Crystal & Case & Method & Remark & Core-level Ru 3d5/2 binding energy (from the Fermi level, calibrated to one measured line) [eV] & Core-level Ru 3d5/2 binding-energy shift (relative to the substrate's own line) [eV] \\
\hline
bare Ru(0001) slab & Ru atom (in C8H8O2Ru; bonded to 6 C, and to 2 Ru of the surface) of reacted tricarbonyl(1,3-cyclohexadiene)ruthenium (split into C8H8O2Ru (on Ru) and CO (on Ru)), adsorbed at a surface density of 0.99 × 10¹⁴ per cm² & RPBE ΔSCF on r2SCAN+rVV10 geometries & its lab check passed, but had no case like this; other products may be lower; less sure for a transition metal in a compound & 280.11 & 0.11 \\